Calculated properties

According to harmonic transition-state theory on rev-vdW-DF2, the dissociation of adsorbed SiH₃N(CH₃)₂ into adsorbed SiH₂N(CH₃)₂ and H on Co/Si-terminated CoSi(100) with 8.5 preadsorbed Cl atoms per nm² (1.17 nm² cell) (remark: this method missed its lab check on clean surfaces' barriers; the surface itself rearranges; the layer rearranges into a higher form than its reference, and a lower one may exist; any barrier to entering the layer is left out; may be too fast, as any rise to the separated fragments isn't counted) has a log10 of the reaction probability per collision from the gas (300 °C, if the layer doesn't block it) of -7.6. At the r²SCAN level, O trapped at a vacancy of N in Nb2N in P-31m (the lowest of the inequivalent N sites, O next to 6 Nb) shows a shortest O-Nb distance of 2.20 Å and a distance of O from the nearest ideal N site (a vacated one) of 0.00 Å. According to HSE06 on r²SCAN geometries, an O atom (bonded to 2 In and 1 Ga; to 2 In and 2 Ga without the defect; 2.83 Å from the defect) at interstitial H (charge +1; as a hydroxyl; nearest metals In at 2.5 Å, In at 2.6 Å, In at 2.8 Å, Ga at 2.9 Å and In at 3.0 Å) in amorphous InGaO_x (In/Ga = 2/1) (remark: such values missed their lab check; a learned potential made the glass; includes a lasting rearrangement of the glass) has a quadrupole coupling C_Q of ¹⁷O of 6.09 MHz. According to r²SCAN+rVV10, w-Zn₀.₆₇Mg₀.₃₃O with 8.33% Ga and 4.17% compensating vacancies on the cation sublattice (stress-free, one quasi-random Zn26Mg16Ga4O48 cell, uniform polarization reversal through the layered hexagonal structure) (remark: this method missed its lab check; real films switch at far lower fields) has an intrinsic coercive field from the path's steepest slope (forward) of 5.7 MV/cm and an intrinsic coercive field from the path's steepest slope (backward) of 4.0 MV/cm.